Compound  Symmetry  Theory  Result
Ca2 Na3 O6 W1  No. 12  r²SCAN+U  mean Bader charge (Na) 0.87 e; mean Bader charge (Ca) 1.53 e; mean Bader charge (W) 2.78 e; mean Bader charge (O) -1.41 e
Ga3 Mn1 Pt4 Sr2  No. 115  r2SCAN  mean Bader charge (Sr) 1.42 e; mean Bader charge (Mn) 0.81 e; mean Bader charge (Pt) -1.23 e; mean Bader charge (Ga) 0.43 e
Ag1 Ca1 Fe1 P1  No. 129  r2SCAN  mean Bader charge (Ca) 1.41 e; mean Bader charge (Fe) 0.41 e; mean Bader charge (Ag) -0.46 e; mean Bader charge (P) -1.36 e
MgZrNi  Cmcm  r2SCAN  mean Bader charge (Mg) 0.55 e; mean Bader charge (Zr) 1.24 e; mean Bader charge (Ni) -1.78 e